Simulation summary

Task: estimate the PBE result for a two-dimensional (2D) nanosheet of MoReS3Se (uniaxially strained by +1.5% along a shortest lattice vector, transverse dimensions unchanged).
Answer: density of states within about 0.2 eV of the Fermi level 0.518 states/eV per atom

Q: What does rev-vdW-DF2 give for RbNb2O5 [Cmmm] (biaxially strained by -1.5% in the (001) plane)?
A: The volume is 12.5 Å³ per atom.

Task: estimate the PBEsol result for TaNb2N3 [P-6m2] (+1.5% biaxial strain in the (0001) plane).
Answer: density of states within about 0.2 eV of the Fermi level 0.113 states/eV per atom, energy relative to the unstrained cell 11.30 meV/atom and mean in-plane stress, positive in tension 11.19 GPa

Q: What does PBEsol give for Al3As2Sb [Imm2] (+0.8% uniaxial strain along [100])?
A: The lowest optical phonon at the zone centre (negative if imaginary) is 71.66 cm⁻¹.